Calculated properties

Calculations on Ba$_2$Cd(BO$_3$)$_2$ (C2/m, #12) with DFT-HSE06 yield a calculated smallest direct gap of 5.19 eV.
With DFT-r2SCAN, we obtain for Rb$_2$TaNbO$_6$ (P4mm, #99) a calculated smallest direct gap of 2.42 eV.
With DFT-HSE06, we obtain for AgTaCl6 (R-3) a calculated smallest direct gap of 3.16 eV.
With DFT-HSE06, we obtain for germanium tetraiodide (I$\bar{4}$3m, #217) a calculated smallest direct gap of 2.16 eV.
Calculations on phosphorus triiodide (P2$_1$3, #198) with HSE06+D3 yield a calculated smallest direct gap of 2.87 eV, a ρ of 4.38 g/cm³ and a formation energy ΔE$_{cp}$ relative to the most competing phases of 24 meV atom⁻¹. As measured, PI3 (hexagonal, P63) has a density of 4.18 g/cm³ (X-ray density).
With DFT-HSE06, we obtain for BaSrSbI (R3m, #160) a calculated smallest direct gap of 1.87 eV.
Calculations on LiYTeSe (C2/m, #12) with DFT-HSE06 yield a calculated smallest direct gap of 2.10 eV and a ρ of 4.54 g/cm³.
With DFT-HSE06, we obtain for Ca2CuO2Cl2 (I4/mmm) a calculated smallest direct gap of 3.73 eV and a ρ of 3.52 g/cm³.